First-principles data

GLLB-SC run on C6H6N2O4S in Cc, shear strain of +0.75% between the [001] and [010] directions finished: calculated smallest direct gap = 4.064 eV
HSE06+D3(BJ) run on P4S9 in P21/c, ε_[100] = +2%, uniaxial finished: calculated smallest direct gap = 3.542 eV
DFT-LDA run on Na2CaHfTe4 in P2/m finished: calculated smallest direct gap = 0.199 eV
r²SCAN run on Hg2SiTe4 in I-42m finished: calculated smallest direct gap = 1.008 eV
GGA-PBEsol run on Ag2HgSiS3Te in Cm, +1% (010) biaxial strain (remark: doubtful: the gap is so narrow that the bands may be crossed or inverted) finished: calculated smallest direct gap = 0.320 eV
rev-vdW-DF2 run on LiBiO2 in P4/nmm finished: calculated smallest direct gap = 0.814 eV
TPSSh run on Cd2Hg2ZnSe3S2 in Cm, +2% biaxial strain in the (100) plane finished: calculated smallest direct gap = 0.805 eV
HSE run on Rb2O8IBr in I-4m2 finished: calculated smallest direct gap = 4.706 eV
r²SCAN run on β-YSF finished: calculated smallest direct gap = 3.719 eV
WC run on SrHfSe3 in Amm2, on the lattice of BaHfSe3 (remark: doubtful: the gap is so narrow that the bands may be crossed or inverted) finished: calculated smallest direct gap = 0.826 eV
DD-r2SCANH run on HgCN2 in P21/c, -1% (001) biaxial strain finished: calculated smallest direct gap = 3.826 eV, median energy of the optical transitions = 8.385 eV
HISS run on C5FeO5 in C2/c finished: calculated smallest direct gap = 5.472 eV
SCAN run on GaB4N3P2 in R3m finished: calculated smallest direct gap = 0.964 eV
M06-2X run on GaAl7P2As6 in Pm, -1% biaxial strain in the (100) plane finished: calculated smallest direct gap = 4.243 eV
SCC-DFTB+LJ (tight binding) run on C8H6S2 in P21/c finished: calculated smallest direct gap = 2.731 eV
DFT-LDA run on W3S2Se2Te2 in P3m1 (remark: doubtful: the gap is so narrow that the bands may be crossed or inverted) finished: calculated smallest direct gap = 0.192 eV